DFT results

The reaction O-H* + GaMe3 → O-GaMe2* + CH4 (first ligand exchange) on hydroxylated m-HfO2(-111) with 2.3 terminal and 2.3 bridging OH per nm² (1.31 nm² cell) was studied in HSE06-D3(BJ)//r2SCAN+rVV10, where its calculated initial band gap Eg of the thin slab with its surface states equals 5.93 eV, its E_HOMO (slab, vs. vacuum, before reaction) equals -7.75 eV and its lowest unoccupied energy level of the starting slab with respect to vacuum equals -1.82 eV.
Within HSE06 on r2SCAN geometries, an O atom (bonded to 2 Ga and 1 Zn at 1.79 to 2.03 Å) in amorphous Ga-Zn oxide (Ga:Zn = 1:1) (defect-free, quenched sample 3) (remark: such values missed their lab check; a learned potential made the glass) is found to have a C_Q(¹⁷O) of -4.50 MHz.